Computed values

Crystal; Space group; Theory; Result
NaIrS2; P-3m1; r2SCAN; "calculated density 6.46 g/cc; energy relative to competing phases -68 meV per atom; cohesive energy of the solid 4.39 eV/atom"
Li3Hg; Fm-3m; r2SCAN; "hyperbolic window width ΔE 0.00 eV; chroma √(a*² + b*²) 6; L* value 96; CIELAB a* -2; CIE 1976 colour parameter b* 5; smallest principal plasma frequency ħω_p 6.80 eV"
BaIBr2; P-1; r2SCAN+rVV10; "calculated density 4.30 g/cc; cohesive energy of the solid 3.51 eV/atom"
AcMg2; P63/mmc; isotropic Eliashberg theory in PBEsol; isotropic Migdal–Eliashberg critical temperature 4.1 K
MgTiCl6; R3; r2SCAN+rVV10 with independent particles and G0W0's gap, where absorption reaches 1 per μm; photon energy at which the absorption coefficient reaches 1 μm⁻¹ 4.44 eV
MgRh5Hg2B2; P4/mbm; a learned potential, Reuss's bound at 300 K, on a structure that the potential relaxed and DFT didn't; Reuss bulk modulus at 300 K from a machine-learning interatomic potential 162 GPa
K9Ca3Rh4Si4; P4/mmm; r2SCAN; volume per atom 40 Å^3/atom
Hg6(AsO4)(BO3); R3; r2SCAN; ΔHf -0.9 eV/atom
RbTi2N3; P-3m1; PBEsol, of the electrons alone, at long wavelengths; "index of refraction (n) 3.337; refractive index anisotropy (Δn) 1.108"
ScTh2SiN5; Imma; r2SCAN; "calculated density 8.35 g/cc; cohesive energy of the solid 6.63 eV/atom"
LiSc2Be6P6; P-31m; r2SCAN; volume per atom 14 Å^3/atom
V3H; C2/m; r2SCAN; total magnetic moment per atom 0.0 Bohr magnetons per atom
YThSbTe; P4/mmm; r2SCAN; volume per atom 31 Å^3/atom
NdAuAs2; Cmme; r2SCAN+rVV10; ΔHf -0.9 eV/atom
Sm3TaO7; Ama2; r2SCAN; ΔHf -3.6 eV/atom
NaOH·2H2O; Amm2; r2SCAN+rVV10; volume per atom 8 Å^3/atom